First-principles data

the aqueous oxidation of the Ge-H bond of Ge(SiH3)3-H (a cluster model of SiGe) by peracetic acid with HF, 3 further explicit waters, etchant at 1 mol/L, its parts already together, one-step oxidation | ωB97M-V/SMD//B3LYP-D4 (remark: this method missed its lab check; probably too high, as this functional overestimates saddles with a long O-O bond) | electronic energy of the transition state relative to the separated reactants (Ge-O forms, H-O forms, Ge-H breaks and O-O breaks): 82.2 kJ/mol